rhombohedral Al1 Cr3 Mn2 Se8 [R-3m], I_Se defect (next to 3 Cr and 1 Mn), substitution level 1/16 / AK13 / M_tot per cell: 39 Bohr magnetons / highest spin magnetic moment among all atomic sites: 4.457 Bohr magnetons
χ-WCo3, Ge_W defect, substitution level 1/6 / PBEsol (remark: doubtful) / M_tot per cell: 1.089 Bohr magnetons
tetragonal Cr2 Ni1 O4 [I4_1/amd], Fe_Ni defect, substitution level 1/4 / HSE06 / M_tot per cell: 34 Bohr magnetons / highest spin magnetic moment among all atomic sites: 3.642 Bohr magnetons
triclinic ordered In0.875Ga0.125P0.125As0.875 [P1], v_As× defect (site 2 of 7), 32-atom simulation cell / HSE06 (remark: doubtful) / M_tot per cell: 0.500 Bohr magnetons / highest spin magnetic moment among all atomic sites: 0.070 Bohr magnetons
In7N2PAs4 [Imm2], Sn substituting for In (site 1 of 7), 7.14% Sn / LDA (remark: doubtful) / M_tot per cell: 0.002 Bohr magnetons / highest spin magnetic moment among all atomic sites: 0.000 Bohr magnetons
cinnabar (HgS), Ir_Hg defect, substitution level 1/12 / PBEsol / M_tot per cell: 1 Bohr magnetons / highest spin magnetic moment among all atomic sites: 0.489 Bohr magnetons
MgAl2O4 [Cmcm], Ag substituting for Mg, 1 in 10 / PBEsol / M_tot per cell: 1 Bohr magnetons / highest spin magnetic moment among all atomic sites: 0.420 Bohr magnetons
rhombohedral Ag1 Br6 Na2 Sb1 [R3], v_Br× defect (site 2 of 2), 30-atom simulation cell / PBEsol+SOC / M_tot per cell: 0.997 Bohr magnetons / highest spin magnetic moment among all atomic sites: 0.313 Bohr magnetons / maximum absolute local orbital moment: 0.032 Bohr magnetons
rhombohedral Cl2 Fr1 K1 [R-3m], v_Cl× defect, 28-atom simulation cell / LDA (remark: doubtful) / M_tot per cell: 0.003 Bohr magnetons / highest spin magnetic moment among all atomic sites: 0.000 Bohr magnetons
yavapaiite-type BaZrP2O8, Cl_O defect (site 2 of 3), substitution level 1/32 / r2SCAN / M_tot per cell: 1 Bohr magnetons / highest spin magnetic moment among all atomic sites: 0.229 Bohr magnetons
Mg2Zn5S7 [R3m], neutral Zn vacancy (site 1 of 5), 42-atom cell / r2SCAN / M_tot per cell: 2 Bohr magnetons / highest spin magnetic moment among all atomic sites: 0.367 Bohr magnetons
tetragonal Ba4 Bi1 O1 Sb1 [I4mm], Te_Sb defect, substitution level 1/5 / AK13 (remark: doubtful) / M_tot per cell: 0.250 Bohr magnetons / highest spin magnetic moment among all atomic sites: 0.028 Bohr magnetons